Simulation summary

Q: What does optB88-vdW give for the (100) surface of AuSnBi2 (Pmmn) (5.9 Å film) (remark: doubtful: it includes the strain energy of another functional's geometry)?
A: The surface energy per unit area is 0.50 J/m^2.

Q: What does DFT-HSE06 give for the (100) facet of tetragonal Fe<sub>2</sub>CoPt (#119) (film 3.6 angstroms in thickness) (remark: doubtful: it includes the strain energy of another functional's geometry)?
A: The surface energy per unit area is 1.92 J/m^2.

Q: What does DFT-r2SCAN give for the (001) surface of TiCu4 (Pnma) (6.4 Å film)?
A: The surface energy per unit area is 2.02 J/m^2.

Task: estimate the DFT-PBEsol result for the (110) facet of orthorhombic CoCrO<sub>4</sub> (#63) (film 13.4 angstroms in thickness) (remark: doubtful).
Answer: surface energy per unit area 1.52 J/m^2

Task: estimate the DFT-HSE06 result for the (11-20) facet of rhombohedral KIrSe<sub>2</sub> (#166) (film 5.8 angstroms in thickness) (remark: doubtful: it includes the strain energy of another functional's geometry).
Answer: surface energy per unit area 0.86 J/m^2

Task: estimate the MACE-MPA-0 (machine-learned potential) result for the (110) surface of Pt3Cu2 (P4/m) (17.2 Å film).
Answer: surface energy per unit area 1.92 J/m^2

Task: estimate the HISS result for the (001) facet of orthorhombic Ru<sub>2</sub>Co<sub>3</sub> (#71) (film 12.6 angstroms in thickness) (remark: doubtful: it includes the strain energy of another functional's geometry).
Answer: surface energy per unit area 2.00 J/m^2

Q: What does DFT-HSE06 give for the (100) facet of tetragonal BaAg<sub>2</sub>InSe<sub>4</sub> (#121) (film 3.6 angstroms in thickness) (remark: doubtful: it includes the strain energy of another functional's geometry)?
A: The surface energy per unit area is 0.32 J/m^2.

Task: estimate the DFT-PBEsol result for the (100) surface of NiAsS (Pca21) (8.4 Å film).
Answer: surface energy per unit area 0.58 J/m^2

Task: estimate the DFT-r2SCAN result for the (010) facet of orthorhombic Ti<sub>5</sub>Nb (#38) (film 4.9 angstroms in thickness).
Answer: surface energy per unit area 1.90 J/m^2

Q: What does DFT-HSE06 give for the (11-20) facet of hexagonal SrTiSn<sub>3</sub> (#194) (film 3.5 angstroms in thickness) (remark: doubtful: it includes the strain energy of another functional's geometry)?
A: The surface energy per unit area is 1.11 J/m^2.

Q: What does HSE12s give for the (0001) facet of trigonal Na<sub>3</sub>InCl<sub>6</sub> (film 6.2 angstroms in thickness) (remark: doubtful: it includes the strain energy of another functional's geometry)?
A: The surface energy per unit area is 0.15 J/m^2.

Q: What does DFT (LDA) give for the (110) facet of tetragonal RuCo<sub>2</sub>Al<sub>3</sub> (#123) (film 8.2 angstroms in thickness) (remark: doubtful: it includes the strain energy of another functional's geometry)?
A: The surface energy per unit area is 2.72 J/m^2.

Q: What does MACE-MPA-0 (machine-learned potential) give for the (100) facet of monoclinic Mg<sub>3</sub>La<sub>2</sub>Co<sub>2</sub> (#12) (film 9.9 angstroms in thickness)?
A: The surface energy per unit area is 0.58 J/m^2.

Task: estimate the BEEF-vdW result for the (100) surface of LaBiO3 (Pnma) (12.9 Å film) (remark: doubtful: it includes the strain energy of another functional's geometry).
Answer: surface energy per unit area 0.72 J/m^2

Task: estimate the Stillinger-Weber (force field) result for the (100) facet of monoclinic Cd<sub>5</sub>HgTe<sub>6</sub> (#5) (film 20.7 angstroms in thickness).
Answer: surface energy per unit area 0.59 J/m^2

Q: What does DFT-HSE06 give for the (110) facet of cubic ZrIrCuAl (#216) (film 8.9 angstroms in thickness) (remark: doubtful: it includes the strain energy of another functional's geometry)?
A: The surface energy per unit area is 1.69 J/m^2.

Q: What does DFT-r2SCAN give for the (101) facet of tetragonal TiNb<sub>2</sub>Ga<sub>4</sub> (#139) (film 4.2 angstroms in thickness)?
A: The surface energy per unit area is 1.51 J/m^2.

Q: What does LAK give for the (11-20) surface of MgCdSe2 (R-3m) (3.9 Å film) (remark: doubtful: it includes the strain energy of another functional's geometry)?
A: The surface energy per unit area is 0.40 J/m^2.

Q: What does DFT-r2SCAN give for the (001) facet of orthorhombic TiCoP (#62) (film 10.2 angstroms in thickness)?
A: The surface energy per unit area is 2.83 J/m^2.

Q: What does DFT-PBEsol give for the (001) facet of orthorhombic SrPtH<sub>4</sub> (#71) (film 7.0 angstroms in thickness)?
A: The surface energy per unit area is 0.26 J/m^2.

Q: What does DFT-PBEsol give for the (11-20) facet of trigonal InAl<sub>3</sub>As<sub>3</sub>Sb (#156) (film 6.2 angstroms in thickness)?
A: The surface energy per unit area is 0.61 J/m^2.

Task: estimate the DFT-PBEsol result for the (010) facet of orthorhombic Ru<sub>3</sub>CuAl<sub>6</sub> (#38) (film 8.7 angstroms in thickness).
Answer: surface energy per unit area 1.76 J/m^2

Q: What does PET-OMat-S (machine-learned potential) give for the (10-10) surface of Mn2Ga2Sn (P-3m1) (3.8 Å film)?
A: The surface energy per unit area is 1.19 J/m^2.